- clean (110)-oriented NiAl surface, surface Ni atom (bonded to 6 Al and 4 Ni, and to Ti of the adsorbate; 0.1 Å below the adsorbate-free surface's top heavy atom) beside intact adsorbed TiI4, adsorbed at an areal density of 1.08/nm²: PBEsol ΔSCF on r²SCAN+rVV10 geometries (remark: its lab check passed, but had no case like this; at best metastable, as a reacted form is lower) core-level Ni 2p3/2 binding energy (from the Fermi level, calibrated to one measured line) 853.32 eV, core-level Ni 2p3/2 binding-energy shift (relative to the substrate's own line) 0.45 eV
- bare (010) surface of NiSi (space group Pnma, b < a and b < c), surface Ni atom (bonded to 5 Si; 0.1 Å below the surface's top heavy atom; one of 4 alike): PBEsol ΔSCF on r²SCAN+rVV10 geometries (remark: its lab check passed, but had no case like this; the thin slab distorts; the surface is metastable, as it has a lower form; its calibration, in a metal, may not carry over) core-level Ni 2p3/2 binding energy (from the Fermi level, calibrated to one measured line) 852.80 eV